First-principles data

Ag2InAuSn2 (space group No. 115) was studied in BEEF-vdW, where its E_f equals 0.1 eV atom⁻¹.
RuPdZnGa (space group No. 47) was studied in LDA, where its calculated energy gap equals 0.0 eV.
MnPd2PtO6 (space group No. 65) was studied in AM05, where its mean density of states in a window of roughly ±0.4 eV centred on E_F equals 0.403 states/eV per atom, its spin polarization ratio near the Fermi energy equals -5.46 % and its max. atomic spin moment m_s equals 4.064 μ_B.
Within HSE06, TaNb3PN3 (space group No. 8) is found to have an enthalpy of mixing ΔH_mix from the Cm end members TaNb3P4 and TaNb3N4 of 206.7 meV atom⁻¹.